First-principles data

* AsSbSeTe2 (Imm2): LAK density of states within about 0.4 eV of the Fermi energy 0.531 states/eV per atom